DFT results

compound & system & functional & remark & root-mean-square deviation of the formation energy from its site average, charge -1 [eV] \\
\hline
O vacancy holding one H in amorphous In-Hf oxide (In:Hf = 5:1) & E_F = E_C, with ½O2 and ½H2 as reference states & HISS & a learned potential made the glass; not checked against measurements; some of its traps are shallow in r2SCAN, and may ionise in a larger cell & 0.74 \\